Calculations on the gas-phase protolysis WF6 + PH3 → W(PH2)F5 + HF with PBE0-D3(BJ)//ωB97X-D3(BJ) (remark: the same calculation in ωB97M-V missed its lab check on transition metals' reaction enthalpies) yield a ΔH_rxn at 298 K of 128.8 kJ mol⁻¹.
With PW6B95-D3(BJ)//ωB97X-D3(BJ), we obtain for the reaction of SiH₂ClN(CH₃)₂ with HCl to form SiHCl₂N(CH₃)₂ and H₂ in the gas phase a ΔH_rxn at 298 K of -89.3 kJ mol⁻¹.
With PBE0-D3(BJ)//ωB97X-D3(BJ), we obtain for the gas-phase abstraction Al(N(CH3)2)3 + Cl → Al(CH3NCH2)(N(CH3)2)2 + HCl a ΔH_rxn at 298 K of -58.6 kJ mol⁻¹.
Calculations on the ligand-exchange pathway from BBr₃ + GeH₄ to BHBr₂ + GeH₃Br in the gas phase with PW6B95-D3(BJ)//ωB97X-D3(BJ) (remark: not checked against measurements) yield a ΔH_rxn at 298 K of -12.3 kJ mol⁻¹.
Calculations on the gas-phase protolysis WO(NH2)2F2 + NH3 → WO(NH2)3F + HF with PW6B95-D3(BJ)//ωB97X-D3(BJ) (remark: the same calculation in ωB97M-V missed its lab check on transition metals' reaction enthalpies) yield a ΔH_rxn at 298 K of 44.7 kJ mol⁻¹.
Calculations on the gas-phase oxidative addition Cu(hfac) + N2H4 → Cu(hfac)(NH2)2 (hfac: hexafluoroacetylacetonate) with r2SCAN-D4//ωB97X-D3(BJ) (remark: the same calculation in ωB97M-V missed its lab check on transition metals' reaction enthalpies) yield a ΔH_rxn at 298 K of -117.5 kJ mol⁻¹.
Calculations on the gas-phase protolysis Mo(N(CH3)2)4 + CH3CH(CH3)OH → Mo(CH3CH(CH3)O)(N(CH3)2)3 + HN(CH3)2 with r2SCAN-D4//ωB97X-D3(BJ) (remark: the same calculation in ωB97M-V missed its lab check on transition metals' reaction enthalpies) yield a ΔH_rxn at 298 K of -21.9 kJ mol⁻¹.
With PBE0-D3(BJ)//ωB97X-D3(BJ), we obtain for the gas-phase oxidative addition NbCp(CO)3 + CH3CH2I → Nb(C2H5)CpI(CO)3 (remark: the same calculation in ωB97M-V missed its lab check on transition metals' reaction enthalpies) a ΔH_rxn at 298 K of -149.5 kJ mol⁻¹.
With PBE0-D3(BJ)//ωB97X-D3(BJ), we obtain for the insertion VCl₄(g) + SiCl₂(g) → V(SiCl₃)Cl₃(g) (remark: the same calculation in ωB97M-V missed its lab check on transition metals' reaction enthalpies) a ΔH_rxn at 298 K of -138.7 kJ mol⁻¹.
With PW6B95-D3(BJ)//ωB97X-D3(BJ), we obtain for the protolytic ligand substitution of ZrF₄(g) with (CH₃)₃CNH₂(g) that produces Zr((CH₃)₃CNH)F₃(g) and releases HF(g) (remark: the same calculation in ωB97M-V missed its lab check on transition metals' reaction enthalpies) a ΔH_rxn at 298 K of 93.8 kJ mol⁻¹.
With ωB97M-V//ωB97X-D3(BJ) (ωB97X-V for some structures), we obtain for the gas-phase reaction Ru(C6H6) + Si(OH)(NH2)3 → RuH(OSi(NH2)3)(C6H6) (second reactant: a molecular model of a silanol on nitride; surface modeled: silicon nitride) (remark: not checked against measurements; the new group bends back onto the metal, which a surface may not allow) a ΔH_rxn at 298 K of -216.9 kJ mol⁻¹, a reaction Gibbs energy Δ_rG at 100 °C and 1 bar of -141.0 kJ mol⁻¹, a reaction Gibbs energy Δ_rG at 200 °C and 1 bar of -119.6 kJ mol⁻¹, a reaction Gibbs energy Δ_rG at 300 °C and 1 bar of -98.1 kJ mol⁻¹ and a reaction Gibbs energy Δ_rG at 400 °C and 1 bar of -76.5 kJ mol⁻¹.
With r2SCAN-D4//ωB97X-D3(BJ), we obtain for the gas-phase oxidative addition Mo(CH2CHCHCH2)2 + SiH2Cl2 → Mo(CH2CHCHCH2)2(SiH2Cl)Cl (remark: the same calculation in ωB97M-V missed its lab check on transition metals' reaction enthalpies) a ΔH_rxn at 298 K of -122.6 kJ mol⁻¹.
With PW6B95-D3(BJ)//ωB97X-D3(BJ), we obtain for the gas-phase reaction Ru(C2H5)Cp(CO)2 + Si(CH3)(OSiH3)3 → Ru(CH3)Cp(CO)2 + Si(OSiH3)3(CH2CH3) (second reactant: a molecular model of a methyl; surface modeled: a low-k organosilicate) (remark: not checked against measurements) a ΔH_rxn at 298 K of 7.5 kJ mol⁻¹.
Calculations on the ligand-exchange pathway from HfCl₄ + In(CH₃)₃ to Hf(CH₃)Cl₃ + In(CH₃)₂Cl in the gas phase with PW6B95-D3(BJ)//ωB97X-D3(BJ) (remark: not checked against measurements) yield a ΔH_rxn at 298 K of 21.2 kJ mol⁻¹.
With PW6B95-D3(BJ)//ωB97X-D3(BJ), we obtain for the gas-phase ligand exchange InCl3 + Si(CH3)3(N(CH3)2) → In(N(CH3)2)Cl2 + SiCl(CH3)3 (remark: not checked against measurements) a ΔH_rxn at 298 K of 30.9 kJ mol⁻¹.
Calculations on the gas-phase abstraction SnCl2 + CH3 → SnCl + CH3Cl with ωB97M-V//ωB97X-D3(BJ) yield a ΔH_rxn at 298 K of 41.1 kJ mol⁻¹, a reaction Gibbs energy Δ_rG at 100 °C and 1 bar of 45.9 kJ mol⁻¹, a reaction Gibbs energy Δ_rG at 200 °C and 1 bar of 47.5 kJ mol⁻¹, a reaction Gibbs energy Δ_rG at 300 °C and 1 bar of 49.4 kJ mol⁻¹ and a reaction Gibbs energy Δ_rG at 400 °C and 1 bar of 51.5 kJ mol⁻¹.